DFT results

Crystal & Case & Functional & Remark & Onset of the O K-edge absorption (where the cross-section reaches 0.25 Mb) [eV] & Centroid of the O K-edge absorption (over 528 to 548 eV) [eV] & Peak energy of the O K-edge absorption (1st of 2 peaks) [eV] & Peak energy of the O K-edge absorption (2nd of 2 peaks) [eV] \\
\hline
a-InGaZnO (In:Ga:Zn = 1:1:2) & O atom (neighbours Ga at 1.82 Å (which has 4 O), Ga at 1.86 Å (4 O), Zn at 2.03 Å (4 O)), undefected host, quenched structure no. 5, broadening width 1 eV, energies corrected to reproduce the experimental peak in ZnO & r2SCAN with half a core hole & such values missed their lab check; a learned potential made the glass & 532.98 & 538.95 & 537.2 & 546.2 \\